DFT results

| Compound | Space group | Case | Theory | Remark | Electron affinity (EA) [eV] |
|---|---|---|---|---|---|
| karrooite (magnesium dititanate) | - | (001)-oriented surface, d_slab = 15.2 Å | DFT (PBEsol) | - | 4.1 |
| AlGaBAs₃ | P3m1 | (11-20)-oriented surface, d_slab = 5.8 Å | DFT (PBE) | - | 4.2 |
| M'-yttrium orthotantalate | P2/c | (010)-oriented surface, d_slab = 10.8 Å | DFT (PBE) | - | 3.3 |
| AlN (aluminium nitride) | - | (11-20) surface slab, t ≈ 8 Å, outermost Al atoms replaced with In | PBE0@PBE | - | 3.6 |
| WMoP₂Br₂ | - | atomically thin sheet | DFT (PBEsol) | doubtful | 3.1 |
| SnPbBr₆ | R3 | atomically thin sheet, 1 ML | PBE+D3(BJ) | doubtful | 5.2 |
| CrOBr | - | sheet | revPBE | - | 4.5 |
| Zn₄CaSrP₄ | C2/m | (010)-oriented surface, d_slab = 4.0 Å | HSE06@PBE | - | 2.4 |
| SnGeSi | Ima2 | (100)-oriented surface, 6.2-Å-thick slab passivated with hydrogen | DFT (PBE) | - | 3.4 |
| RbC2N3 | Pbcm | (100) surface, 8.6 Å film | DFT (PBEsol) | - | 1.7 |
| HfTiS2Se2 | Pm | sheet, 2 layers | r²SCAN+rVV10 | - | 5.6 |
| double perovskite strontium zinc tungstate | P2₁/c | (010)-oriented surface, d_slab = 11.2 Å | DFT (PBEsol) | - | 3.8 |